Simulation summary

formula  space group  theory  remark  net magnetization [μ_B/atom]
Cs6Gd4O9  P-3  r2SCAN meta-GGA  -  0.0
InAlWO6  P312  r2SCAN+rVV10  -  0.0
AsOCl  P21/c  r2SCAN meta-GGA  -  0.0
TlCdBr3  Pnma  r2SCAN+rVV10  -  0.0
HfOs3B4  P63/m  r2SCAN meta-GGA  -  0.0
LaOI  P4/nmm  HSE06+D3  -  0.0
NaLuTiO4  P-42_1m  r2SCAN+rVV10  -  0.0
HgF2  Fm-3m  r2SCAN meta-GGA  -  0.0
CaMg2Sb2  P-3m1  r2SCAN+rVV10  -  0.0
RaRh2  P4_332  r2SCAN meta-GGA  -  0.0
Fe2P-type Pt2Ge  -  r2SCAN meta-GGA  -  0.0
LaTeCl  Pnma  r2SCAN meta-GGA  -  0.0
IrSi2  Cmce  r2SCAN meta-GGA  -  0.0
PbTiGeO6  P312  r2SCAN+rVV10  -  0.0
La2Sb  I4/mmm  r2SCAN+rVV10  the magnetic order is undecided  0.3
AgSnF7  P-1  rev-vdW-DF2  -  0.0
NdCuOSe  P4/nmm  r2SCAN meta-GGA  4f moments left out  0.0
Sc5C2O3  I4/mmm  r2SCAN meta-GGA  -  0.0
hexagonal TaSi2  -  r2SCAN meta-GGA  -  0.0
InSbO4  P-42_1m  optB86b-vdW  -  0.0
Nb2Mo2O11  C2/m  r2SCAN+rVV10  -  0.0
Ba2SnP2  Pnma  r2SCAN+rVV10  -  0.0
AcNiGe2  I4_1/amd  r2SCAN meta-GGA  -  0.0
B2 SrTe  -  r2SCAN+rVV10  -  0.0
Cs2S  Fm-3m  r2SCAN+rVV10  -  0.0
CsCl-type CaPd  Pm-3m  r2SCAN+rVV10  -  0.0
LiEuF3  Pm-3m  r2SCAN meta-GGA  -  1.4
Mg3NF3  Pm-3m  r2SCAN meta-GGA  -  0.0
BiScO4  P2/c  r2SCAN+rVV10  -  0.0
Zr2Nb3Si3  P63/mcm  r2SCAN meta-GGA  -  0.1
RbGeBr3  Cc  r2SCAN+rVV10  -  0.0
AlTh2GeTe2  Immm  r2SCAN meta-GGA  -  0.0